FeRu2Ir (Pnma, No. 62) was studied in r²SCAN, where its formation energy equals 0.02 eV per atom.
Within r²SCAN, RbInH2 (Pnma) is found to have a formation energy of -0.23 eV per atom.
Mg4IrGa (I4/mcm, No. 140) was studied in r²SCAN, where its formation energy equals -0.28 eV per atom.
Within r²SCAN, Pt3Au2 (R-3m, No. 166) is found to have a formation energy of 0.03 eV per atom.
CaLa2AlN (P4/mmm, No. 123) was studied in r2SCAN+rVV10, where its formation energy equals -0.86 eV per atom.
Pd8ZnAl2 (C2/m, No. 12) was studied in r²SCAN, where its formation energy equals -0.58 eV per atom.
Within r²SCAN, Ca3CuZn (C2/m, No. 12) is found to have a formation energy of -0.10 eV per atom.
NiPt5Al2 (Pbam, No. 55) was studied in r²SCAN, where its formation energy equals -0.71 eV per atom.
Within r²SCAN, BaMg2Pt2 (I4/mmm, No. 139) is found to have a formation energy of -0.83 eV per atom.
SmCoGa2 (Cmmm, No. 65) was studied in r²SCAN, where its formation energy equals -0.54 eV per atom.
Within r²SCAN, CsRbCeF6 (P-31c, No. 163) is found to have a formation energy of -3.57 eV per atom.
Within r²SCAN, HfZrPd (P4/mmm, No. 123) is found to have a formation energy of -0.50 eV per atom.
Within r²SCAN, EuLuSe2 (R-3m, No. 166) is found to have a formation energy of -2.08 eV per atom.
Within r2SCAN+rVV10, KAs (P212121) is found to have a formation energy of -0.59 eV per atom. When it is measured, the formation enthalpy is -102.9 kJ/mol (298 K).
Within r2SCAN+rVV10, Tl3Cr2SbSe6 (C2/m, No. 12) is found to have a formation energy of -0.59 eV per atom.
Within r2SCAN+rVV10, SnSb3Se6 (P21/m, No. 11) is found to have a formation energy of -0.27 eV per atom.
KPuSe2 (R-3m, No. 166) was studied in r2SCAN+rVV10, where its formation energy equals -1.84 eV per atom.
Within r2SCAN+rVV10, Cu3P4S3I3 (Pnma, No. 62) is found to have a formation energy of -0.22 eV per atom.
Within r²SCAN, Ta5Rh (Cmmm, No. 65) is found to have a formation energy of -0.21 eV per atom.
CaPd2Si2 (P4/nmm, No. 129) was studied in r²SCAN, where its formation energy equals -0.77 eV per atom.
Within r²SCAN, FeAs4 (C2221, No. 20) is found to have a formation energy of -0.05 eV per atom.
Within r²SCAN, La3RhIn5 (P-62m, No. 189) is found to have a formation energy of -0.74 eV per atom.
Within r2SCAN+rVV10, C2H8NO5P (P21/c) is found to have a formation energy of -1.01 eV per atom.
NiMnAsO6 (P-31c, No. 163) was studied in r2SCAN+U, where its formation energy equals -1.39 eV per atom.
BiTiS2 (P2/c, No. 13) was studied in r²SCAN, where its formation energy equals -1.09 eV per atom.
Pd3Pt2Ga2 (C2/m, No. 12) was studied in r²SCAN, where its formation energy equals -0.51 eV per atom.
Within r²SCAN, RhPdPt6 (P4/mmm, No. 123) is found to have a formation energy of -0.03 eV per atom.
Within r²SCAN, ScAgZn14 (Amm2, No. 38) is found to have a formation energy of -0.04 eV per atom.
Within r2SCAN+rVV10, K2Cd2OSe2 (C2/m, No. 12) is found to have a formation energy of -1.18 eV per atom.
Within r²SCAN, Sc2FeRu3 (R-3m) is found to have a formation energy of -0.36 eV per atom.
Within r²SCAN, Ti2Ga3Al4 (C2/m, No. 12) is found to have a formation energy of -0.31 eV per atom.
PbTe (P63/mmc) was studied in r2SCAN+rVV10, where its formation energy equals -0.45 eV per atom. Experiment gives PbTe (Fm-3m) a formation enthalpy of -70.7 kJ/mol (298 K).